Computed values

| Formula | Space group | System | Functional | Remark | Result |
|---|---|---|---|---|---|
| Nb2CAs MAX phase | - | r2SCAN-relaxed structure | PBEsol + Boltzmann transport with a constant relaxation time | the same calculation in r2SCAN missed its lab check on Hall coefficients for a constant mean free path | ordinary Hall coefficient R_0 at 295 K in a weak field parallel to a (negative for electron-like carriers) -1.45 ×10⁻¹⁰ m³/C; R_H (ordinary, B → 0, B ∥ c, T = 295 K, negative if electron-like) -1.60 ×10⁻¹⁰ m³/C; ordinary Hall effect (OHE) coefficient averaged over orientations at 295 K (weak field, negative for electrons) -1.50 ×10⁻¹⁰ m³/C |
| Al6Fe | Cmcm | crystal structure from r2SCAN, cell edges b, a, c in order of increasing length | r2SCAN + Boltzmann transport with a constant relaxation time | this method missed its lab check on Hall coefficients for a constant mean free path; a component's sign depends on the scattering that is assumed; so anisotropic that a polycrystal's value can lie far from the mean | ordinary Hall coefficient R_0 at 295 K in a weak field parallel to a (negative for electron-like carriers) 0.234 ×10⁻¹⁰ m³/C; ordinary R_H (B ∥ b, B → 0, 295 K) 3.84 ×10⁻¹⁰ m³/C; R_H (ordinary, B → 0, B ∥ c, T = 295 K, negative if electron-like) 22.4 ×10⁻¹⁰ m³/C; ordinary Hall effect (OHE) coefficient averaged over orientations at 295 K (weak field, negative for electrons) 8.83 ×10⁻¹⁰ m³/C |
| ReTaSi | P-62m | r2SCAN-relaxed structure | PBEsol + Boltzmann transport with a constant relaxation time | the same calculation in r2SCAN missed its lab check on Hall coefficients for a constant mean free path; the mean Hall coefficient's sign depends on the scattering that is assumed; may not be converged | ordinary Hall coefficient R_0 at 295 K in a weak field parallel to a (negative for electron-like carriers) -1.31 ×10⁻¹⁰ m³/C; R_H (ordinary, B → 0, B ∥ c, T = 295 K, negative if electron-like) -1.74 ×10⁻¹⁰ m³/C; ordinary Hall effect (OHE) coefficient averaged over orientations at 295 K (weak field, negative for electrons) -1.45 ×10⁻¹⁰ m³/C |
| In5IrLa | P4/mmm | r2SCAN-relaxed structure | LAK + Boltzmann transport with a constant relaxation time | the same calculation in r2SCAN missed its lab check on Hall coefficients for a constant mean free path | ordinary Hall coefficient R_0 at 295 K in a weak field parallel to a (negative for electron-like carriers) 0.410 ×10⁻¹⁰ m³/C; R_H (ordinary, B → 0, B ∥ c, T = 295 K, negative if electron-like) -4.50 ×10⁻¹⁰ m³/C; ordinary Hall effect (OHE) coefficient averaged over orientations at 295 K (weak field, negative for electrons) -1.23 ×10⁻¹⁰ m³/C |